First-principles data

At the r2SCAN+rVV10 level, K2Y2NpS6 (space group C2/m) shows a ΔE to next VB (same spin) of 0.00 eV.
According to DFT-r2SCAN, Ag<sub>2</sub>PdMg<sub>3</sub>Y<sub>3</sub> (space group P-62m) has a nearest-neighbour bond length d(Mg–Pd) of 2.75 Å, a nearest-neighbour bond length d(Mg–Ag) of 2.95 Å and a nearest-neighbour bond length d(Y–Pd) of 3.07 Å.
According to r2SCAN+rVV10, Y8As3PSe3 (space group R-3m) has an unscreened Drude plasma energy of 2.93 eV, a lowest principal unscreened plasma frequency of 2.88 eV, a lowest bulk plasmon energy of 16.47 eV, a percentage of solar radiation absorbed by an opaque slab of 58 %, a fraction of daylight transmitted by a 10-nm-thick film of 68 % and a hyperbolic bandwidth of 0.00 eV.
According to r2SCAN+U, CrIn<sub>2</sub>ZnO<sub>6</sub> (space group P1) has a ΔE<sub>hull</sub> of 93 meV atom⁻¹ and a density ρ of 6.54 g/cm3.
According to DFT-r2SCAN, orthorhombic perovskite OsNaO<sub>3</sub> has an elastic modulus c<sub>44</sub> of 73.1 GPa, an elastic modulus c<sub>55</sub> of 155 GPa and an elastic modulus c<sub>66</sub> of 79.3 GPa.
According to DFT-r2SCAN, Ni<sub>12</sub>NbTi<sub>3</sub> (space group P4/mmm) has a colour parameter L* of 84, an a* value of 2, a yellowness (b*) of -3 and a chroma C* of 4.
At the DFT-r2SCAN level, MgAl10O16 (space group R3m) shows a modulus of rigidity of 113 GPa, a Young's modulus of 287 GPa, a lateral contraction ratio ν of 0.27, a density ρ of 3.64 g/cm3, a bulk modulus of 207 GPa and an A<sub>U</sub> of 0.93.
At the r2SCAN+rVV10 level, U<sub>2</sub>CeK<sub>3</sub>Se<sub>6</sub> (space group C2/m) shows a cell volume per atom of 30.6 Å³/atom.
According to DFT-r2SCAN, Mg<sub>3</sub>SrSi<sub>2</sub> (space group C2/m) has a cell volume per atom of 22.8 Å³/atom.
According to DFT-r2SCAN, RhCoCaB<sub>2</sub> (space group I-4m2) has an average Bader charge of Ca of 1.44 e, an average Bader charge of Co of -0.06 e, an average Bader charge of Rh of -0.67 e and an average Bader charge of B of -0.35 e.
At the r2SCAN+U level, PuNaCsCl<sub>6</sub> (space group P-31c) shows a total magnetic moment per atom of 0.44 Bohr magnetons per atom.
At the DFT-r2SCAN level, ZnEuCsO<sub>3</sub> (space group Cmcm) shows a total magnetic moment per atom of 1.00 Bohr magnetons per atom.
At the DFT-r2SCAN level, ZnY<sub>2</sub> (space group I4/mmm) (remark: metallic, and in good metals electrons carry most of the heat) shows a ratio of bulk modulus to shear modulus of 1.50, a speed of sound (longitudinal) of 4.43 km s⁻¹, a shear-wave speed c<sub>s</sub> of 2.63 km s⁻¹, an average elastic wave velocity v<sub>m</sub> of 2.91 km s⁻¹, a T<sub>D</sub> of 291 K and a κ<sub>L</sub>,min of 0.61 W/mK.
According to DFT-HSE06, CrTi<sub>2</sub>V<sub>3</sub>P<sub>6</sub>O<sub>24</sub> (space group P1) has a calculated band gap of 2.90 eV.
At the DFT-r2SCAN level, Rh<sub>2</sub>CoZr<sub>6</sub> (space group Amm2) shows a maximum ρλ over the transport axes of 39.6 ×10⁻¹⁶ Ω m².
According to DFT-HSE06, TiTl<sub>2</sub>F<sub>6</sub> (space group P-3m1) has a calculated band gap of 5.12 eV.
According to DFT-r2SCAN, La2MgPd4Al3 (space group P-4m2) has an unscreened Drude plasma energy of 4.27 eV, a lowest principal unscreened plasma frequency of 3.09 eV, a lowest bulk plasmon energy of 11.97 eV, a plasmonic quality factor −ε<sub>1</sub>/ε<sub>2</sub> at 633 nm of 0.74, a percentage of solar radiation absorbed by an opaque slab of 33 % and a fraction of daylight transmitted by a 10-nm-thick film of 39 %.
At the DFT-r2SCAN level, FeZrSi<sub>2</sub> (space group Cmce) shows an orbital-resolved DOS at E<sub>F</sub> for Zr 4d (eV⁻¹ per Zr atom) of 0.57, an orbital-resolved DOS at E<sub>F</sub> for Fe 3d (eV⁻¹ per Fe atom) of 0.84 and an orbital-resolved DOS at E<sub>F</sub> for Si 3p (eV⁻¹ per Si atom) of 0.15.
At the DFT-r2SCAN level, GaMg<sub>2</sub>SrGe (space group I4mm) shows a colour parameter L* of 78, an a* value of 0.00, a yellowness (b*) of 8 and a chroma C* of 8.
According to r2SCAN+rVV10, CsThBr5 (space group C2/c) has a mean energy of the filled bromine 4p states measured from the valence band edge of -1.24 eV.
At the DFT-r2SCAN level, NbW3Mo2 (space group Imma) shows an elastic modulus c<sub>11</sub> of 447 GPa, an elastic modulus c<sub>12</sub> of 174 GPa, an elastic modulus c<sub>13</sub> of 221 GPa, an elastic modulus c<sub>22</sub> of 489 GPa, an elastic modulus c<sub>23</sub> of 171 GPa and an elastic modulus c<sub>33</sub> of 441 GPa.
According to r2SCAN+rVV10, C<sub>8</sub>H<sub>16</sub>Cl<sub>6</sub>O<sub>5</sub>Re<sub>2</sub> (space group P-1) has an average Bader charge of Re of 2.51 e, an average Bader charge of H of 0.05 e, an average Bader charge of C of 0.20 e, an average Bader charge of O of -0.91 e and an average Bader charge of Cl of -0.48 e.
At the DFT-r2SCAN level, Al<sub>4</sub>Ga<sub>3</sub>ZnLa<sub>2</sub> (space group P-4m2) shows a nearest-neighbour bond length d(Ga–Al) of 2.52 Å, a nearest-neighbour bond length d(Zn–Al) of 2.57 Å and a nearest-neighbour bond length d(La–Al) of 3.33 Å.
According to DFT-r2SCAN, AlZnPt<sub>2</sub>Ni<sub>2</sub>Ti<sub>2</sub> (space group P-4m2) has a N(E<sub>F</sub>) of 0.70 per eV per atom.
At the r2SCAN shifted to the HSE06 gap + SOC level, CuBiSe<sub>2</sub> (space group Pnma) shows a n(0) of 4.03, a clamped-ion dielectric permittivity ε(∞) of 16.2, a n(589 nm) of 4.04, an optical birefringence (λ → ∞) of 0.280, an optical birefringence at 589 nm of 0.036 and a direct absorption edge (α = 1 μm⁻¹) of 0.98 eV.
At the DFT-r2SCAN level, RaSbO<sub>2</sub>Cl (space group Cmcm) shows an average Bader charge of Ra of 1.66 e, an average Bader charge of Sb of 1.86 e, an average Bader charge of O of -1.34 e and an average Bader charge of Cl of -0.84 e.
According to DFT-r2SCAN, SrSc4Pt5 (space group P4/mmm) has a maximum ρλ over the transport axes of 34.0 ×10⁻¹⁶ Ω m².
At the DFT-r2SCAN level, CsKSnF6 (space group P312) shows a ΔE<sub>hull</sub> of 37 meV atom⁻¹, an E<sub>coh</sub> of 4.08 eV/atom, a density ρ of 3.27 g/cm3 and a formation energy with SOC of -2.962 eV/atom.
At the DFT-r2SCAN level, NiMgLaGe<sub>2</sub> (space group P4/nmm) shows an unscreened Drude plasma energy of 3.71 eV, a lowest principal unscreened plasma frequency of 1.83 eV, a lowest bulk plasmon energy of 14.53 eV, a percentage of solar radiation absorbed by an opaque slab of 47 %, a fraction of daylight transmitted by a 10-nm-thick film of 24 % and a hyperbolic bandwidth of 0.00 eV.
At the DFT-HSE06 level, CrAg<sub>2</sub>GdO<sub>4</sub> (space group P-3m1) shows a calculated lowest direct bandgap of 3.51 eV.
At the r2SCAN+rVV10 level, SnEu<sub>2</sub>LaN (space group P4/mmm) shows a 4f orbital population per Eu atom (occupied states) of 6.8, a Eu 4f-band center vs. E<sub>F</sub> (occupied states) of -0.29 eV, a 5s orbital population per Sn atom (occupied states) of 1.3, a Sn 5s-band center vs. E<sub>F</sub> (occupied states) of -6.92 eV, a 5p orbital population per Sn atom (occupied states) of 3.0 and a Sn 5p-band center vs. E<sub>F</sub> (occupied states) of -1.56 eV.
According to DFT-r2SCAN, β-trilithium tantalate has a bulk modulus B<sub>0</sub> of 102 GPa.